Computed values

| Compound | Symmetry | Functional | Density of states N(E) averaged over approximately E_F ± 0.4 eV [states/eV per atom] |
|---|---|---|---|
| MgRh6SiAs3 | P-6m2, hexagonal | r2SCAN meta-GGA | 0.433 |
| SrPt4In | F-43m, cubic | vdW-DF3-opt2 | 0.402 |
| AuAg2In | I4/mmm | MS0 | 0.286 |
| NbCr2 | I41/amd, tetragonal | DFT-LDA | 1.168 |